Ta2W4Ga7B (C2) | DFT-r2SCAN | density of states within about 0.4 eV of the Fermi level: 0.443 states/eV per atom
V6GeSb (No. 200), Sb-site P (P_Sb), substitution level 1/4 | r2SCAN+SOC | density of states within about 0.4 eV of the Fermi level: 1.000 states/eV per atom
Ge5SiC (No. 44) | MACE-MPA-0 (machine-learned potential) | shear modulus (Hill average): 33.22 GPa | Young's modulus (Hill average): 87.42 GPa | Poisson's ratio (Hill average): 0.316 | Vickers hardness (empirical estimate): 5.016 GPa
SnCu2Pd2 (No. 12), (001)-oriented surface, 13.6 Å thin film | r2SCAN+SOC | work function: 4.39 eV
BiCoLa2Ca (No. 10), La-site Ce (CeLa), substitution level 1/12 | DFT-PBEsol | substitution energy: -0.08 eV
NiIrCaP2 (No. 119), P-site C (CP), substitution level 1/10 | DFT-HSE06 | density of states within about 0.4 eV of the Fermi level: 0.294 states/eV per atom
IrPdTe3 (No. 36), (110)-oriented surface, 8.0 Å thin film | DFT-r2SCAN | mean distance to the nearest neighbour: 2.561 Å | distance between the film's outermost nuclei: 7.173 Å | shortest distance between two atoms: 2.494 Å
Ru2Sr2O7 (No. 141) | PBEsol+DMFT | largest lasting moment of a d shell in the paramagnet: 1.478 μB | largest instantaneous moment of a d shell: 2.133 μB
NaCl-type neptunium antimonide, (001)-oriented surface, 15.3 Å thin film | PBEsol+D3(BJ)-ATM | calculated band gap: 0.00 eV
trigonal InNa3Cl6, (0001)-oriented surface, 12.4 Å thin film | DFT-HSE06 | calculated smallest direct gap: 5.390 eV
GaCrTaC (No. 164), C-site Si (SiC) (next to 6 Cr), substitution level 1/8 | HISS (remark: doubtful: the cells may be in different spin or electronic states, so their differences needn't come from the stated change) | density of states within about 0.4 eV of the Fermi level: 0.228 states/eV per atom
Pd2Mo (No. 166) | DFT-PBEsol | volume: 14.7 Å³/atom